Calculated properties

Within PBEsol, CaCrO4 (space group I41/amd) is found to have a static permittivity of 8.5.